A vacancy on the Ga sublattice in gallium phosphide (GaP) (charge -2, spin 1/2, about C3v symmetry, nucleus: P with 4 Ga at 2.36 to 2.39 Å, 3.83 Å from the atom with the most spin, mean of 3 alike) was studied in DD-PBE0 on HSE06 geometries (remark: the isotropic part lacks core polarization), where its A_iso(³¹P) equals 38.5 MHz and its dipolar ³¹P hyperfine coupling T (A∥ = A_iso + 2T) equals 16.7 MHz.